O solute at the Σ9(221)[1-10] STGB in fcc Ir, replacing iridium 0.8 Å from the grain-boundary plane, one solute atom for every 0.89 nm² by r²SCAN (remark: this method missed its lab check; the solute relaxes over 1 Å off that site) => segregation energy from a substitutional site in bulk Ir (negative if bound) -0.68 eV